Compound; Space group; System; Theory; Remark; Substitutional energy [eV]
scandium aluminate perovskite; Pnma; Cd-for-Sc substitution (Cd(Sc)), 1 in 8; r2SCAN meta-GGA; -; 8.47
TiZr4C5; C2/m; Hf-for-Zr substitution (Hf(Zr)) (site 1 of 2), 1 in 12; DFT (PBEsol); -; -0.15
Al2GaIn3Sb6; P2; Ge-for-In substitution (Ge(In)) (site 1 of 2), 1 in 6; PET-OMat-S (machine-learned potential); -; 0.69
D019 WCo3; P63/mmc; As substituting for W, 1 in 6; BEEF-vdW; doubtful: it includes the strain energy of another functional's geometry; 0.76
pyrite-type GeN2; -; C-for-Ge substitution (C(Ge)), 1 in 16; HSE06 hybrid DFT; -; 5.93
ZnCuAgY3Mg3; P3; Al-for-Zn substitution (Al(Zn)), 1 in 6; r2SCAN meta-GGA; -; -0.15
SnGe5Te6; Pm; C-for-Ge substitution (C(Ge)) (site 3 of 3), 1 in 10; DFT (PBEsol); -; 4.24
Cu2ZnSnS4 (CZTS); P-42c; Al-for-Sn substitution (Al(Sn)), 1 in 4; DFT-LDA; doubtful: it includes the strain energy of another functional's geometry; -1.60
Y6RhZn; C2/m; Al substituting for Zn, 1 in 4; PET-MAD-S 1.6 (machine-learned potential); -; -0.04
ZnCd4S4Se; Imm2; In-for-Cd substitution (In(Cd)) (site 4 of 4), 1 in 12; r2SCAN meta-GGA; -; 1.09
AlScLu2O6; C2/m; Ti-for-Sc substitution (Ti(Sc)), 1 in 4; SevenNet-l3i5 (machine-learned potential); -; 1.24
AlCo8TaTi2; Pmm2; Nb-for-Ti substitution (Nb(Ti)) (next to 2 Al, 12 Co and 2 Ti), 1 in 4; MACE-MPA-0 (machine-learned potential); -; 0.38
Sr2MgAu4Ge3; C222; In substituting for Ge (4-fold site), 1 in 9; r2SCAN meta-GGA; -; -0.25
La2Au4AgGa3; C222; Co substituting for Au (site 2 of 3), 1 in 12; DFT (PBEsol); -; 0.71
Co3NiSi8; P4/mmm; As substituting for Si (next to 2 Co and 2 Ni), 1 in 32; PET-MAD-S 1.6 (machine-learned potential); -; 0.88
InScY2N4; C2/m; Cd-for-In substitution (Cd(In)), 1 in 4; PET-MAD-S 1.6+D3(BJ) (machine-learned potential); -; 1.07
V5S8 (pentavanadium octasulfide); C2/m; La-for-vanadium substitution (La(V)) (site 3 of 3), 1 in 10; HSE06 hybrid DFT; doubtful: the cells may be in different spin or electronic states, so their differences needn't come from the stated change; -2.80
CuBa2O3; Immm; Ru-for-Cu substitution (Ru(Cu)), 1 in 5; BEEF-vdW; doubtful: it includes the strain energy of another functional's geometry; -0.19
AlIn5Sb6; P-4m2; As-for-Sb substitution (As(Sb)) (site 2 of 3), 1 in 24; HSE06 hybrid DFT; -; -0.20
AlGaPt2Sr; I-4m2; Pd-for-Pt substitution (Pd(Pt)), 1 in 10; HSE06 hybrid DFT; -; 0.50
rutile iridium oxide; -; Li-for-Ir substitution (Li(Ir)), 1 in 8; BLYP; doubtful: it includes the strain energy of another functional's geometry; -1.63
SC16 gallium arsenide; -; Ir-for-Ga substitution (Ir(Ga)), 1 in 16; optB86b-vdW; doubtful: it includes the strain energy of another functional's geometry; 1.28
NaBrF2; P63/mmc; Cl-for-Br substitution (Cl(Br)), 1 in 8; r2SCAN meta-GGA; -; 0.37
SnGe3Te4; R3m; Hg-for-Ge substitution (Hg(Ge)), 1 in 12; SG4; doubtful: it includes the strain energy of another functional's geometry; 0.23